With ωB97M-V/SMD//B3LYP-D4, we obtain for the aqueous etch step in which acetic acid breaks the Mo-O bond of the MoO<sub>3</sub> model cluster MoO<sub>2</sub>(OH)-OMoO<sub>2</sub>OH (with 3 extra explicit water molecules and 1 M etchant, route where the new group first attaches to the metal) (remark: this method missed its lab check; includes the metal's uptake of water; the metal may hold too few waters; forms with a further bridge, which can be much lower, were left out) an electronic energy of the reactant complex relative to the isolated reactants of -80.7 kJ mol⁻¹, an electronic energy of transition state 2, where the molybdenum–oxygen bond forms, relative to infinitely separated reactants of -68.8 kJ mol⁻¹ and an electronic energy, with respect to the isolated reactants, of the second intermediate with the bond unbroken and a new group other than H2O bound to the metal centre of -88.4 kJ mol⁻¹.